With ωB97M-V//r2SCAN+rVV10, we obtain for the reaction CH3(g) + H* → CH4(g) (abstraction by a radical) at a surface C atom on H-passivated diamond(110) (1.07 nm² slab cell) (remark: not checked against measurements) an adsorption energy before reaction (negative if bound) of -0.16 eV, an E(separated products) − E(separated reactants) of -0.39 eV, a ΔE_rxn from the separated reactants to the adsorbed products, prior to desorption of -0.57 eV and a product desorption energy of 0.18 eV. With LAK on r2SCAN geometries, we obtain for an H atom (neighbours Ga at 1.53 Å (which has 3 O), In at 2.38 Å (5 O); nearest O at 2.40 and 2.57 Å) at an O vacancy holding one H (charge -1; as H on metal; the missing O was bonded to 2 In and 2 Ga; nearest metals In at 1.6 Å, In at 2.0 Å, Ga at 2.2 Å, Ga at 3.0 Å and Ga at 3.3 Å) in a-InGaO (In:Ga = 2:1) (remark: such values missed their lab check, which had only other elements; a learned potential made the glass; it may ionize in a larger cell; metals trap two of the electrons, and in HSE06 such forms are almost never as stable as charge +1; includes a lasting rearrangement of the glass) a ²H QCC (C_Q) of 0.090 MHz and a quadrupolar asymmetry of 0.06. Calculations on the C(CH2CH3)CH2CH2CH2CH2 ring adsorbed on Rh(100) with optB88-vdW//rev-vdW-DF2 (remark: the same calculation in rev-vdW-DF2 missed its lab check) yield an E_form using CH4 gas and H2 gas as references of 4.30 eV. Calculations on a single Ni adatom on the Ta(100) surface with transition-state theory on RPBE with r2SCAN+rVV10's prefactor (remark: the same calculation in r2SCAN+rVV10 missed its lab check on barriers) yield a jump rate per path along the easiest diffusion direction at 25 °C of 5.3e-07 s⁻¹, a jump rate per path along the easiest diffusion direction at 100 °C of 0.0032 s⁻¹, a jump rate per path along the easiest diffusion direction at 250 °C of 65 s⁻¹ and a jump rate per path along the easiest diffusion direction at 400 °C of 16000 s⁻¹. Calculations on the reaction Co(CH2CHCH2)(CO)3(g) + 1/2 CH3OH(g) → Co(s) + 3/2 CH2CCH2(g) + 3/2 CO2(g) + 1/2 HCHO(g) with ωB97M(2) with measured sublimation enthalpies (remark: the same calculation in ωB97M-V missed its lab check) yield a 298 K reaction enthalpy of 3.93 eV. With r2SCAN with HSE06 band edges, we obtain for an Au atom occupying a Bi lattice site in Aurivillius-phase SrBi2Ta2O9 (No. 36) (remark: spin-orbit coupling matters here, and is left out; less sure for a partly filled d or f shell; the host's gap is unsure) a (0/−2) thermodynamic transition level above the valence band edge of 2.57 eV and a (0/−2) thermodynamic transition level below the conduction band edge of 1.20 eV. With RPBE on r2SCAN+rVV10 geometries, we obtain for single Nb atom on S-deficient freestanding monolayer 1T-TiS2, one S atom removed from the top surface (remark: not checked against measurements; a trap on the path costs more to leave; assumes that the spin changes freely) a top-to-bottom penetration barrier (E_b) from the as-landed adsorbed state of 0.56 eV and a through-sheet diffusion barrier from below, starting at the landing site of 1.26 eV. With HSE06 (partly with r2SCAN force constants) + T-matrix and Boltzmann transport, we obtain for a Cl atom occupying a C lattice site in 3C-SiC (No. 216) (1 × 10²⁰ cm⁻³ defects in the +2 charge state, 1 unpaired electron each, excluding scattering by free carriers) (remark: the same calculation in r2SCAN missed its lab check on dopants that give free carriers; the defect's scattering is probably a little low; leaves out scattering by the defect's spin or reorientation; may not be converged in the phonon mesh; from a small supercell, whose images affect the defect strongly) a lattice thermal conductivity at 300 K with defect scattering from force-constant changes only of 279 W/mK. Calculations on a complex of Te on a lattice site and Al on a lattice site in diamond cubic Si (No. 227) (charge 0, spin 1/2, about C3v symmetry, nucleus: Si with 3 Si at 2.34 Å and 1 Te at 2.62 Å, with the most spin, mean of 3 alike) with DD-PBE0 on HSE06 geometries (remark: the cell is far too small for this state) yield a local spin population from Voronoi analysis of 0.079 electrons. With optB88-vdW//rev-vdW-DF2, we obtain for the elementary step SiH3Br* → SiH2Br* + H* on the Si-terminated (210) surface of HfSi (cell with b < c < a) (remark: the same calculation in rev-vdW-DF2 missed its lab check; it probably has a faster way to split) a reaction barrier measured from the adsorbed reactant of 0.32 eV and a TS energy vs. gas-phase reactant of -1.35 eV. Calculations on an In atom (bonded to Cl, and to Si of the surface) of intact adsorbed InCl3 on clean (010) face of orthorhombic NiSi (Pnma, shortest axis b) (surface coverage 0.89 nm⁻²) with RPBE ΔSCF on r2SCAN+rVV10 geometries (remark: its lab check passed, but had no case like this; the thin slab distorts; the surface is metastable, as it has a lower form; partly dissociated, with a bond stretched by over 18%; its calibration, in a metal, may not carry over; at best metastable, as a reacted form is lower) yield an In 3d5/2 binding energy (referenced to the Fermi level, calibrated to one measured line) of 444.33 eV. Calculations on HF attack on the germanium model cluster GeH2(GeH3)-GeH3 with Ge–Ge bond rupture in aqueous solution (reactants plus 4 explicit H2O, etchant conc. 1 M, direct non-adduct route) with ωB97M-V/SMD//B3LYP-D4 (remark: this method missed its lab check) yield a Gibbs energy change ΔG for forming the prereaction complex from the separated reactants at 25 °C of 27.6 kJ/mol and a G(product complex) − G(separated reactants) at 25 °C of 32.6 kJ/mol.